With DFT-HSE06, we obtain for a neutral Li vacancy (V_Li) in InLiFr2Cl6 (Fm-3m, cubic) (40-atom cell) (remark: doubtful) a net spin moment of the cell of 1 μB.
With MACE-MPA-0 (machine-learned potential), we obtain for a neutral Zn vacancy (V_Zn) (site 3 of 3) in Zn3Mg2Se3Te2 (Cm, monoclinic) (30-atom cell, from the pure elements) a defect formation energy of 2.05 eV.
With DFT-r2SCAN, we obtain for CrMo (110) (Pm-3m, cubic) (12.7 Å film) a calculated band gap of 0.00 eV.
With r²SCAN+SOC, we obtain for a Ga-for-Al substitution (Ga_Al) (8-fold site) in Al3AgCo (P3m1, trigonal) (1 in 18) a density of states within about 0.4 eV of the Fermi level of 0.299 states/eV per atom.
Calculations on a Li-for-Ga substitution (Li_Ga) (site 1 of 3) in Ga3Sc4Ge (Pmm2, orthorhombic) (1 in 12) with PET-OMAD-S (machine-learned potential) yield a substitution energy of 1.97 eV.
Calculations on Zn5FeSc6 (001) (Immm, orthorhombic) (20.6 Å film) with DFT-r2SCAN yield a surface energy of 1.40 J/m².
Calculations on VZr2N3 (010) (Immm, orthorhombic) (8.9 Å film) with DFT-PBEsol yield a calculated band gap of 0.00 eV.
Calculations on Cu4Ga3YO8 (C2/m, monoclinic) with DFT-r2SCAN yield a mean electron mass of 0.49 electron masses.
Calculations on NiPtRu2 (11-20) (R3m, rhombohedral) (5.3 Å film) with SevenNet-0 (machine-learned potential) yield a surface energy of 2.39 J/m².
With DFT-r2SCAN, we obtain for a neutral Mg vacancy in Ca3Mg4Ge4 (C2/m) (33-atom cell, from the pure elements) a defect formation energy of 1.11 eV.
Calculations on ordered Ta0.25Nb0.75P2 (P1, triclinic) with DFT-r2SCAN yield an energy of formation of -0.76 eV per atom.
With DFT-PBEsol, we obtain for InAl5P2BiAs3 (P1, triclinic) a mean distance from As to its 4 nearest neighbours of 2.495 Å.